Task: estimate the spin-polarized r²SCAN+rVV10 on geometries relaxed without spin result for a shorted capacitor of tetragonal (P4mm) KNbO3 (001) between TiC(001) electrodes (16 cation planes thick, ending in NbO2 below and KO above, rock-salt TiC strained to fit the film, abrupt single-domain model, at the bottom electrode) (remark: the same calculation in r2SCAN+rVV10 missed its lab check; the electrode is strained by up to 8.1%; sensitive to the k-mesh; carriers spilled into the film in r2SCAN+rVV10, so barriers and fields reflect a pinned band edge, not the interface; includes any change in the interface's bonding).
Answer: change in the interfacial barrier EC − EF on ferroelectric switching (P away from minus toward the electrode) 0.58 eV